DFT results

r²SCAN+rVV10//rev-vdW-DF2 predicts that SiBr(CH₃)₃(ads) → SiBr(CH₃)₂(ads) + CH₃(ads) on W(110) (remark: the same calculation in rev-vdW-DF2 missed its lab check; only an estimate, as no saddle converged; further bonds break past the saddle; the top lies below the separated reactants or products) has a forward barrier Ea,fwd, referenced to the adsorbed reactant of 0.48 eV and an ETS relative to the gas-phase reactant of -0.41 eV.